Computed values

r2SCAN+rVV10 run on monoclinic Al3Ni2Ru3Ti2 [C2/m, monoclinic], (100) face, 11.9 Å thin film finished: WF = 3.81 eV
r2SCAN run on cubic Ir7Ru [Fm-3m, cubic], neutral missing Ir atom (next to 12 Ir), periodic cell with 32 atoms finished: average displacement of first-nearest-neighbor atoms away from the defect site = -0.014 Å, maximum host-atom displacement = 0.014 Å
PBEsol run on Pd5Pt4Zn4, film with its surfaces parallel to the (110) planes, around 14 Å in thickness, indices relative to the ordered structure's axes, outermost Pt exchanged for Ni (remark: doubtful) finished: largest on-site spin moment = 0.484 Bohr magnetons
DD-RSH-CAM run on tetragonal AgAlTe2 [I-42d, tetragonal] finished: computed maximum bandgap in the neighbourhood of the Fermi energy = 2.363 eV, computed occupied-unoccupied gap = 2.363 eV [measured: band gap = 2.35 eV (chalcopyrite)]
PBEsol run on tetragonal AgF6Ta [P4_2/mcm, tetragonal] finished: computed maximum bandgap in the neighbourhood of the Fermi energy = 3.320 eV, computed occupied-unoccupied gap = 3.320 eV
r2SCAN+D3(BJ) run on monoclinic HfS8Ti2Zr [P2/m, monoclinic] finished: mh* (harmonic average over directions) = 0.645 m_e, median energy of optical transitions = 3.020 eV
HSEsol run on monoclinic N2Sc4Se3 [C2/m, monoclinic], (010) face, 5.5 Å thin film finished: computed min. direct gap = 1.468 eV
r2SCAN run on CaPtGa5 [P4/mmm], Zn substituting for Ga (12-fold site), 1 in 20 finished: electronic density of states near the Fermi level (within about 0.4 eV) = 0.284 states/eV per atom
HSEsol run on rhombohedral MgPSe3 [R-3, rhombohedral], two-dimensional (2D) nanosheet, 3-layer stack finished: electron affinity = 3.64 eV
SevenNet-0 (machine-learned potential) run on Rh2O3(II)-type In2O3, (010) face, 11.1 Å thin film finished: surface energy per unit area = 1.13 J/m2
r2SCAN run on Ti2WAl [P4/mmm], (110) surface, 11.4 Å film finished: electronic density of states near the Fermi level (within about 0.2 eV) = 0.859 states/eV per atom
GW (G0W0@r2SCAN) run on orthorhombic BeSe2Zn [Pna2_1, orthorhombic] finished: computed maximum bandgap in the neighbourhood of the Fermi energy = 3.916 eV, computed occupied-unoccupied gap = 3.916 eV
MACE-MPA-0 (machine-learned potential) run on tetragonal CrMoO8Sm2 [I-4m2, tetragonal] (remark: doubtful: the cell and its end members may not have kept one structure) finished: formation energy referenced to the I41/amd phases of SmCrO4 and SmMoO4 = -20.08 meV/atom
BEEF-vdW run on hexagonal C2SiTi2W [P6_3/mmc, hexagonal] finished: electronic density of states near the Fermi level (within about 0.4 eV) = 0.476 states/eV per atom
r2SCAN+SOC run on rhombohedral CaMo6S8 [R-3, rhombohedral], Cl-on-S substitution (next to 1 Ca and 3 Mo), 1 in every 16 substituted (remark: doubtful: it includes the strain energy of another functional's geometry) finished: energy of substitution = -0.38 eV
BEEF-vdW run on tetragonal PTa [I4_1md, tetragonal], Nb-on-Ta substitution, 5.56% Nb-doped finished: computed occupied-unoccupied gap = 0.000 eV